Simulation summary

Crystal & Space group & System & expt. & Functional & Remark & Result \\
\hline
Sc3SnN2 & P63/mmc & O substituting for N, 1 in 12 & - & HSE & - & substitution energy -1.81 eV \\
Al$_3$RhRu$_2$ & #164 & (10$\bar{1}$0) face, 14.6 Å slab & - & HSE & doubtful: it includes the strain energy of another functional's geometry & surface energy 2.93 J/m² \\
Ni2PdAu3Zn6 & I4mm & - & - & r²SCAN & - & density 11.93 g/cm³; mean distance to the nearest neighbour 2.586 Å; lattice constant a 4.141 Å; lattice constant c 19.59 Å; mean distance from Au to its 13 nearest neighbours 2.824 Å; mean distance from Pd to its 13 nearest neighbours 2.791 Å \\
Pt$_4$CoFe$_5$ & #47 & (110) face, 6.5 Å slab & - & GGA-PBEsol & - & work function 5.12 eV \\
B8 magnesium telluride & - & (11$\bar{2}$0) face, 10.5 Å slab & bulk MgTe (phase not stated): band gap 3.49 eV & r²SCAN & - & computed band gap 1.66 eV \\
Zn$_2$MgS$_2$Se & #156 & V$_{Zn}^{0}$ defect (site 2 of 4), 48-atom cell, μ$_i$ = μ$_i$(pure element) & - & PET-OMat-S (machine-learned potential) & - & formation energy 3.46 eV \\
AlV$_3$ & #223 & - & - & PBEsol+DMFT & - & largest lasting moment of a d shell in the paramagnet 0.469 μB; largest instantaneous moment of a d shell 1.948 μB \\
NiPt$_2$Fe$_3$ & #12 & (010) face, 7.9 Å slab & - & HSE & - & computed band gap 0.00 eV \\
Mg2STe & I-42d & (110) surface, 8.6 Å film & - & PET-OMAD-S (machine-learned potential) & - & surface energy 0.44 J/m² \\
NaAg2PS4 & I-42m & As substituting for P, 1 in 4 & - & HSE & - & substitution energy 0.94 eV \\
RuUB$_4$ & #65 & V$_{B}^{0}$ defect (site 3 of 3), 24-atom cell, μ$_i$ = μ$_i$(pure element) & - & HSE & doubtful: it includes the strain energy of another functional's geometry & formation energy 1.78 eV \\
PtSn$_2$NbTe$_8$ & #10 & - & - & rev-vdW-DF2 & - & formation energy -0.20 eV per atom \\
Ni$_4$Pt$_5$ & - & (001) thin film, approximately 8 Å thick, {210} in cubic notation, with gold replacing the outermost nickel & - & HSE & doubtful & work function 5.03 eV \\
Hg7ZnTe8 & Amm2 & Al substituting for Hg (site 2 of 4), 1 in 14 & - & MACE-MPA-0 (machine-learned potential) & - & substitution energy -0.28 eV \\
Ga$_2$Gd & #191 & (11$\bar{2}$0) face, 8.4 Å slab & - & GGA-PBEsol & - & magnetic moment 2.43 μB per atom \\
LaNiAl4Ge2 & R-3m & - & - & r²SCAN & - & lattice constant a 4.123 Å; lattice constant c 31.77 Å; density 4.801 g/cm³; mean distance to the nearest neighbour 2.539 Å; shortest distance between two atoms 2.384 Å \\